DFT results

r2SCAN meta-GGA run on Ag5CuGa2Zn4 (Pmm2, #25) finished: calculated band gap = 0.00 eV
HSE06 hybrid DFT run on ordered Mg0.25Cd0.75S (P-43m, #215) finished: calculated band gap = 2.70 eV